HSE predicts that a Si dangling bond (backed by three Si, a model of the Pb1 centre) near the interface of SiO2 on Si(001) (0.6 Å into the Si from interface 2, total charge 0, reaction: Si-H → bare Si + H in a nearby bond) (remark: one path at one site in one model; this method missed its lab check) has an activation barrier in the forward direction of 2.64 eV, a reverse energy barrier of 0.67 eV and an energy of the final state relative to the initial state of 1.97 eV. HSE gives a regular C-C bond near the SiO₂/4H-SiC interface (polar faces, model 4) (1.1 Å into the 4H-SiC from interface 1, the Si face, (0001), of 4H-SiC against SiO2, total charge 0, reaction: C-C + NH3 → C-NH2 + H-C) (remark: one path at one site in one model; not checked against measurements) an activation barrier in the forward direction of 3.29 eV, a reverse energy barrier of 2.07 eV and an energy of the final state relative to the initial state of 1.22 eV.